When a Ga dangling bond backed by two As atoms and one O atom near the Al2O3 interface with the cation-terminated (001) face of In0.5Ga0.5As (0.5 Å into the In0.5Ga0.5As from interface 1, the upper cation-terminated (001) face of In0.5Ga0.5As against Al2O3, total charge +1, reaction: Ga-H + H in a bond of the channel → bare Ga + H2) is calculated with r2SCAN meta-GGA (remark: one path at one site in one model; the bonds that change differ from those named; the products have a lower arrangement; not checked against measurements), the ΔE of the final state (reference: dangling bond alone at q = 0, free H2, one hole at the In0.5Ga0.5As VBM) is -0.56 eV.